Ti2TaAl5 (I4/mmm) was studied in DFT-PBEsol (remark: without LO-TO splitting), where its top zone-centre optical mode equals 341 cm⁻¹.
CaPdGa6 (P4/mmm) was studied in hybrid DFT (HSE06) (remark: without LO-TO splitting), where its top zone-centre optical mode equals 257 cm⁻¹.
Within DFT (LDA), WMoIrCo (Pmmm) (+2.4% biaxial strain in the (001) plane) (remark: without LO-TO splitting) is found to have a top zone-centre optical mode of 217 cm⁻¹.
Within DFT-PBEsol, KNaLiVTe4 (I-4) (remark: without LO-TO splitting) is found to have a top zone-centre optical mode of 310 cm⁻¹.